* Cr1 Ir6 Nb1 [P4/mmm]: LDA+SOC density of states within about 0.2 eV of the Fermi level 0.737 states/eV per atom, largest spin moment on one atom 1.440 μB, largest orbital moment on one atom, in size 0.021 μB
* Fe5 Ni1 Pt4 [Pmmm]: AM05 net magnetic moment 1.61 μB/atom
* H6 Li1 Na2 V1 [Fm-3m]: PET-OMat-S (machine-learned potential) formation energy -0.13 eV/atom
* Co6PdCu [Pmm2]: DFT (LDA) density of states within about 0.2 eV of the Fermi level 0.984 states/eV per atom, spin polarisation near the Fermi level -64.97 %, largest spin moment on one atom 1.596 μB